First-principles data

InSb (R-3m) by r2SCAN+rVV10 -> shear modulus μ 19 GPa, Young's modulus 51 GPa; vs experimental value: InSb (F-43m): shear modulus 23 GPa (isotropic average); InSb (zincblende, F-43m): Young's modulus 61.9 GPa (isotropic polycrystal average)
tetragonal As1 Cu1 Li2 S4 (I4̄) by r²SCAN -> shear modulus μ 20 GPa, Young's modulus 53 GPa
tetragonal As1 F5 Mn1 Sr3 (P4/nmm) by r2SCAN+U -> shear modulus μ 36 GPa, Young's modulus 91 GPa
monoclinic Ag4 K2 Te3 (C2/m) by r2SCAN+rVV10 -> shear modulus μ 9 GPa, Young's modulus 25 GPa
tetragonal Ge1 Hg1 Sb2 (I4̄2d) by r²SCAN -> shear modulus μ 23 GPa, Young's modulus 60 GPa
orthorhombic Mo2 O5 (Pmmn) by r2SCAN+U -> shear modulus μ 46 GPa, Young's modulus 122 GPa
Cr3Mo3N5 (Cm) by r²SCAN -> shear modulus μ 145 GPa, Young's modulus 375 GPa
orthorhombic Ba2 Ge1 (Pnma) by r²SCAN -> shear modulus μ 12 GPa, Young's modulus 30 GPa
scheelite-type ScVO₄ by r²SCAN -> shear modulus μ 52 GPa, Young's modulus 143 GPa
tetragonal Be3 O4 Zn1 (I4̄2m) by r²SCAN -> shear modulus μ 115 GPa, Young's modulus 289 GPa
rhombohedral Al1 Be3 Ni8 Si4 (R3) by r²SCAN -> shear modulus μ 108 GPa, Young's modulus 273 GPa
hexagonal As1 C4 Ta2 Ti1 V2 (P6₃/mmc) by r²SCAN -> shear modulus μ 181.3 GPa, Young's modulus 438 GPa
monoclinic Ag1 Fe2 Na1 S4 (Pc) by r²SCAN -> shear modulus μ 13 GPa, Young's modulus 37 GPa
cubic Fe2 Mn1 N1 Ti3 (F4̄3m) by r²SCAN -> shear modulus μ 110 GPa, Young's modulus 270 GPa
InGeSb (C2/m) by r2SCAN+rVV10 -> shear modulus μ 22 GPa, Young's modulus 55 GPa
monoclinic Fe4 Nb5 Pd1 (C2/m) by r²SCAN -> shear modulus μ 89 GPa, Young's modulus 230 GPa
orthorhombic B1 Mo3 (Cmcm) by r²SCAN -> shear modulus μ 118 GPa, Young's modulus 310 GPa
MgMn3Ge2 (P4mm) by r²SCAN -> shear modulus μ 42 GPa, Young's modulus 103 GPa
triclinic Cs2 O7 Se2 (P1) by r²SCAN -> shear modulus μ 7 GPa, Young's modulus 18 GPa
orthorhombic Pb1 Sr2 (Pnma) by r²SCAN -> shear modulus μ 15 GPa, Young's modulus 38 GPa
hexagonal Cl1 Rh1 S1 (P6₃mc) by r²SCAN -> shear modulus μ 16 GPa, Young's modulus 39 GPa
rhombohedral Al1 Cu3 La1 O12 Tc3 (R3̄) by r2SCAN+U -> shear modulus μ 108 GPa, Young's modulus 279 GPa
kagome-staircase Ni₃V₂O₈ by r2SCAN+U -> shear modulus μ 71 GPa, Young's modulus 182 GPa
rhombohedral Hg1 Mg1 S1 Se1 (R3m) by r2SCAN+rVV10 -> shear modulus μ 15 GPa, Young's modulus 42 GPa
tetragonal Cl1 Cs1 O4 (P4/nmm) by r²SCAN -> shear modulus μ 8 GPa, Young's modulus 21 GPa
hexagonal Li₃P by r²SCAN -> shear modulus μ 36 GPa, Young's modulus 84 GPa
hexagonal Co1 Ge3 Pd5 (P6̄2m) by r²SCAN -> shear modulus μ 46 GPa, Young's modulus 125 GPa
hematite (Fe₂O₃) by r²SCAN -> shear modulus μ 87 GPa, Young's modulus 230 GPa; vs experimental value: shear modulus 93 GPa (trigonal, polycrystal, 293 K), Young's modulus 200 GPa (hematite, approximate)
hexagonal Be1 S1 (P6₃mc) by r²SCAN -> shear modulus μ 70 GPa, Young's modulus 169 GPa
rhombohedral N1 O1 Sn1 Y1 (R3m) by r2SCAN+rVV10 -> shear modulus μ 22 GPa, Young's modulus 58 GPa
monoclinic Na1 O5 Ru1 Si1 (C2/c) by r²SCAN -> shear modulus μ 67 GPa, Young's modulus 168 GPa
tetragonal B1 Be4 P1 (I4₁/amd) by r²SCAN -> shear modulus μ 134 GPa, Young's modulus 300 GPa